Simulation summary

* bixbyite diindium trioxide [Ia-3, no. 206], point defect As_O, total magnetic moment 1 μB for q = +2 and 0 μB for q = +1: DFT-r2SCAN (remark: it has rearranged away from the named sites; one charge is never the lowest (negative U); from an extrapolated curve; such barriers missed their lab check, and real ones can be far lower) classical capture barrier from the configuration-coordinate curves (electron capture at charge +2) 0.00 eV
* breaking of the germanium-germanium bond in Ge(GeH3)(OH)2-GeH3 (a molecular model of germanium) by the HF2⁻ ion in water, 6 additional explicit water molecules, 1 M etchant, associative mechanism: ωB97M-V/C-PCM//B3LYP-D4 (remark: this method missed its lab check; in ωB97M-V/SMD it lies below a neighboring minimum, so is no barrier from that side) Gibbs energy of the third transition state relative to the separated reactants (H transfer, 25 °C) 108.3 kJ/mol
* Si0.5Ge0.5(100)-(2×1) with one H per dimer atom plus 19.6 additional O per nm², recoil ejection of SiO from the surface, kick along the outward normal to the group SiO as a whole with ligands that it shared with its neighbours, which has 2 Si-O, 1 Si-Ge and 1 O-Si bonds to the surface and whose Si lies 4.75 Å below the highest atom, 1.22 nm² cell at 0 K: DFT-r2SCAN (remark: not checked against measurements) frozen-atom removal energy (to take neutral SiO far away with every atom frozen) 12.12 eV
* amorphous In-Ga-Zn-O (In:Ga:Zn = 1:3:6), Ga atom (bonded to 4 O; 3.51 Å from the defect) at an O vacancy holding one H (charge +1; as H on metal; the missing O was bonded to 1 Ga and 3 Zn; nearest metals Zn at 1.6 Å, Ga at 2.3 Å, Zn at 2.5 Å, Ga at 3.0 Å and Zn at 3.2 Å): LAK on r²SCAN geometries (remark: such values missed their lab check; a learned potential made the glass) quadrupole coupling C_Q of ⁷¹Ga -17.2 MHz